Simulation summary

## KCaI3 (potassium calcium triiodide) [Cmcm, #63]
vdW-DF-C09 results
ΔHf: -2.09 eV per atom

## ZrGaAl [Pmma, #51]
PET-MAD-S 1.6 (machine-learned potential) results
remark: doubtful: it relaxed to a cell whose proportions differ from the given one's by over 8%; without LO-TO splitting
highest phonon wavenumber at q = 0 (without LO–TO splitting): 437 cm^-1

## LaCoH6 [R-3m, #166], -0.5% biaxial strain in the (0001) plane
HSE06 results
theoretical minimum direct energy gap: 3.433 eV

## Ag2CdSiS4 [Pmn21], +2.4% biaxial strain in the (010) plane, other dimensions held
r²SCAN results
remark: without LO-TO splitting
highest phonon wavenumber at q = 0 (without LO–TO splitting): 498 cm^-1